{"compound": "orthorhombic TiNi2", "space_group": "Immm, orthorhombic", "method": "SevenNet-l3i5 (machine-learned potential)", "remark": "doubtful: it relaxed to a cell whose proportions differ from the given one's by over 8%", "E_f [eV atom⁻¹]": -0.46}